{"compound": "H_i defect in amorphous Ga-Zn oxide, cation ratio Ga:Zn = 2:1", "system": "number of atoms: 168, sample index: 6, Fermi level: CBM, reference: ½H₂", "method": "DFT-r2SCAN", "remark": "a learned potential made the glass; not checked against measurements", "formation energy at the most stable site (charge +1) [eV]": -0.49, "formation energy at the most stable site (charge -1, counting only the hydride at -1) [eV]": 0.68}
{"compound": "the gas-phase dissociation AlMeBr → AlBr + CH3", "method": "r2SCAN-D4//ωB97X-D3(BJ)", "remark": "not checked against measurements", "bond dissociation energy at 0 K [eV]": 1.61}